Calculated properties

* OH-terminated amorphous SiO2 (4.1 OH nm⁻²), band of the skeletal bend at Si bonded to C and three O (mixed with the symmetric Si-O stretch of O bonded to two Si; the higher in wavenumber of 2 such; one mode per cell) at the reacting site after the step O-H* + SiPh(OMe)3 → O-SiPh(OMe)2* + MeOH, 1.5 nm² cell: GGA-PBEsol (remark: such values missed their lab check in r2SCAN+rVV10; one small patch, and a learned potential made the glass; the product may have lower forms; less sure, as it couples to atoms that were held) harmonic wavenumber 744 cm-1